Simulation summary

Compound & Space group & System & Functional & Remark & Result \\
\hline
Rh1 Sb3 Zn3 & No. 11 & - & r2SCAN+rVV10 & - & net magnetic moment 0.00 μB/atom \\
NpPd2Sb & Cmcm & - & r2SCAN+rVV10 & - & formation energy -0.70 eV/atom \\
Ga1 Nb2 S8 W2 & No. 44 & - & the learned potential PET-MAD, at its own relaxed structure and not DFT's & - & volume in a learned potential, at its own relaxed structure 18.55 Å³ per atom; formation energy in a learned potential, at its own relaxed structures -0.982 eV per atom; energy above rivals in a learned potential, at its own relaxed structures 59 meV per atom \\
Hf3P4 & I-43d & (411) surface & r²SCAN & - & surface energy 1.15 J/m2 \\
Mg1 P1 S1 Sc1 & No. 62 & (102)-oriented surface & r2SCAN+rVV10 & - & surface energy 1.00 J/m2 \\
Ba2 P4 Si1 & No. 122 & - & r²SCAN & - & formation energy -0.96 eV/atom \\
Ca1 O5 V2 & No. 59 & - & r2SCAN+U & - & volume 12.5 Å³/atom \\
K1 O8 Ru4 & No. 87 & - & r²SCAN & - & formation energy -1.26 eV/atom \\
Cd3ZnCr8S16 & P63mc & - & r²SCAN & - & density 4.16 g/cm³; energy above competing phases 27 meV/atom; cohesive energy 3.85 eV/atom \\
Hf1 N1 Ni2 & No. 14 & - & r²SCAN & the magnetic order is undecided & largest atomic moment 0.81 μB; magnetisation 0.28 T; size of the spin polarisation at Fermi level 52 %; lead of parallel spins over the best other order 0.0 meV per magnetic atom \\
Al2TiS4 & P31m & - & r2SCAN+rVV10 & - & largest atomic moment 0.73 μB; magnetisation 0.00 T; lead of parallel spins over the best other order -9 meV per magnetic atom \\
H6 P2 Si3 & No. 199 & - & QSGW with the vertex & - & band gap by QSGW with the vertex 6.46 eV; least direct gap by QSGW with the vertex 6.53 eV \\
Cr2 Mn1 Te6 V1 & No. 148 & (21̄1̄3)-oriented surface & r²SCAN & - & surface energy 0.42 J/m2 \\
P2 Ru1 Zr1 & No. 194 & - & r2SCAN+rVV10 & - & volume 16.3 Å³/atom \\
Ag3 Mg3 Sc4 & No. 194 & - & r²SCAN & - & formation energy -0.10 eV/atom \\
Mo1 Pd5 Te1 & No. 123 & - & r²SCAN & - & bulk modulus 138 GPa \\
Fe3N3H2 & P-1 & - & r²SCAN & - & largest atomic moment 3.01 μB; magnetisation 0.00 T \\
Al3 Co8 Fe4 P1 & No. 166 & - & r²SCAN & - & net magnetic moment 1.38 μB/atom \\
N3 Pt1 Ti4 & No. 194 & - & r²SCAN & - & formation energy -1.65 eV/atom \\
Cu1 F4 Sc2 Te2 & No. 99 & - & r2SCAN+rVV10 & - & net magnetic moment 0.00 μB/atom \\
Mo1 Ni2 S5 & No. 10 & - & r2SCAN+rVV10 & - & volume 16.8 Å³/atom \\
Ge3 Mo1 Sr3 V2 & No. 25 & - & r²SCAN & - & largest atomic moment 1.79 μB; magnetisation 0.01 T; size of the spin polarisation at Fermi level 7 %; lead of parallel spins over the best other order -100 meV per magnetic atom \\
Fe2 O5 & No. 97 & - & r2SCAN+U & - & shear modulus 24 GPa; Young's modulus 67 GPa \\
Ir1 O7 V2 & No. 52 & - & r2SCAN+rVV10 & - & net magnetic moment 0.00 μB/atom \\
BaPbSn & P2/m & start: HSE06 & G0W0 from HSE06 with spin-orbit coupling & - & margin of the class by G0W0 0.58 eV; inversion energy by G0W0 (negative if inverted) -2.03 eV; lasting inversion energy by G0W0 -0.58 eV \\
As4 Ba1 Ca3 Ti1 & No. 218 & - & r²SCAN & - & density 3.96 g/cm³; energy above competing phases 25 meV/atom; cohesive energy 4.02 eV/atom \\
Ge1 Mg2 P4 Sn1 & No. 7 & light: 450, lifetime: 1, gap: HSE06, bands: semilocal & AMSET (on r2SCAN's bands) & - & mobility of electrons in the cell 104.2 cm²/(V s); mobility of holes in the cell 136.0 cm²/(V s) \\
Au2 Ir2 Te5 & No. 11 & - & r2SCAN+rVV10 & - & volume 23.8 Å³/atom \\
Al1 C1 Mn2 Re1 & No. 123 & - & r²SCAN & - & density 8.81 g/cm³; energy above competing phases 47 meV/atom; cohesive energy 5.16 eV/atom; states at Fermi level 0.22 per eV per atom \\
Pt1 S6 Sb1 V1 & No. 2 & - & r2SCAN+rVV10 & - & largest atomic moment 1.59 μB; lead of parallel spins over the best other order -12 meV per magnetic atom \\
Li2Pd & Fm-3m & - & r²SCAN & - & density 3.79 g/cm³; cohesive energy 2.49 eV/atom; states at Fermi level 0.149 per eV per atom \\
Ga2 Sr2 Te5 & No. 9 & - & r²SCAN & - & calculated least direct gap 1.83 eV \\